KZn2BO3Cl2 in R32, rhombohedral, sulfur substituting for chlorine (S_Cl)
functional: DFT-HSE06
(+3/+2) charge transition level above the VBM: 0.09 eV
(+3/+2) charge transition level below the CBM: 5.50 eV
(+2/+1) charge transition level above the VBM: 0.45 eV
(+2/+1) charge transition level below the CBM: 5.14 eV
(+1/0) charge transition level above the VBM: 1.58 eV
(+1/0) charge transition level below the CBM: 4.01 eV

MnInB2O6 in P-1, triclinic
functional: r²SCAN with spin–orbit coupling
orbital moment of Mn with magnetisation in the [1 0.40 0.55] direction: -0.003 Bohr magnetons

Ca2CoAuN in P4/mmm, 197Au Mössbauer spectrum
functional: DFT-r2SCAN
Mössbauer quadrupole splitting of gold: -0.72 mm/s
main component V_zz of the EFG tensor at Au: -6.82 ×10²¹ V/m²
quadrupole asymmetry parameter for gold: 0.00

rubidium barium cerium bromide RbBa2CeBr8 in P2/m, monoclinic
functional: r²SCAN+U shifted to the HSE06 gap
photon energy at which the direct absorption coefficient reaches 1 μm⁻¹: 6.11 eV
calculated absorption onset energy minus bandgap: 1.27 eV
photon energy at which the direct absorption coefficient reaches 10 μm⁻¹: 7.71 eV
optical absorption coefficient for vertical transitions at a wavelength of 589 nm: 0.00 per μm
η_max of an ideal 0.5 μm thick solar cell (direct transitions only): 0.0 %

spinel Cr2FeS4 in Fd-3m, cubic
functional: DFT-r2SCAN
atomisation energy per atom: 4.29 eV per atom
crystal density: 3.86 g cm⁻³
measured: density 3.81 g/cm³ (daubreelite, spinel)

yttrium ruthenium platinum germanide Y2RuPt3Ge4 in P-4m2, tetragonal
functional: DFT-r2SCAN
main component V_zz of the EFG tensor at Ru: -2.17 ×10²¹ V/m²
magnitude of the Ru quadrupole coupling constant: 24.2 MHz
max. NQR freq. (Ru): 7.25 MHz

yttrium cobalt silicide Y2CoSi in Amm2, orthorhombic
functional: r²SCAN with spin–orbit coupling
orbital moment of Si for c-axis magnetisation: 0.001 Bohr magnetons
orbital contribution to the Si magnetic moment with spins oriented along the a axis: 0.003 Bohr magnetons

ZnInGeAs3 in Cm
functional: r²SCAN+rVV10
root-mean-square displacement of Zn along one axis at 298 K: 0.113 Å
root-mean-square displacement of In along one axis at 298 K: 0.108 Å
root-mean-square displacement of Ge along one axis at 298 K: 0.094 Å
root-mean-square displacement of As along one axis at 298 K: 0.097 Å

Ca2NiIrSn4 in Amm2
functional: DFT-r2SCAN
magnitude of the Ir quadrupole coupling constant: 211 MHz
max. NQR freq. (Ir): 113 MHz

intermetallic Ba2IrPdAl4 in Amm2, orthorhombic
functional: DFT-r2SCAN
main component V_zz of the EFG tensor at Ir: 28.4 ×10²¹ V/m²
quadrupole asymmetry parameter for iridium: 0.15
magnitude of the Ir quadrupole coupling constant: 560 MHz
max. NQR freq. (Ir): 281 MHz

palladium iridium selenide Pd2IrSe6 in C2/m, monoclinic, 193Ir Mössbauer spectrum
functional: r²SCAN+rVV10
Mössbauer quadrupole splitting of iridium: 1.86 mm/s
main component V_zz of the EFG tensor at Ir: 12.0 ×10²¹ V/m²
quadrupole asymmetry parameter for iridium: 0.22

Ruddlesden–Popper Ti2Nd2O5S2, nitrogen substituting for sulfur (N_S)
functional: r²SCAN with HSE06 band edges
remark: further charges may be stable; 4f levels left out
(0/-1) charge transition level above the VBM: 0.16 eV